Calculated properties

| formula | symmetry | case | method | min. optical phonon freq. at Γ (imag. as negative) [1/cm] |
|---|---|---|---|---|
| NaHTe | P21/m | - | optB88-vdW | -116.3 |
| chalcopyrite CuTlTe2 | - | -1% biaxial strain in the (001) plane | DFT-r2SCAN | 37.47 |